Simulation summary

PBEsol on HSE06 geometries gives a substitutional Ga atom neighboring a Fe interstitial defect in diamond cubic elemental silicon (defect charge +1, total spin 2, approximate point group Cs) a spin population summed over all Fe atoms of 2.37 electrons, a spin population summed over all Ga atoms of 0.10 electrons and a spin population summed over all Si atoms of 1.53 electrons.